Computed values

With PBEsol on r2SCAN+rVV10 geometries, we obtain for a slab model of the orthorhombic Pca21 HfO2 (111) surface (free-standing, 8 cation layers) (c as the polar axis, uptake of 4 H2O per surface in a 45 Å² cell) (remark: not checked against measurements) an energy of the crystal that it was cut from relative to the bulk monoclinic (P21/c) phase of 60.0 meV per cation.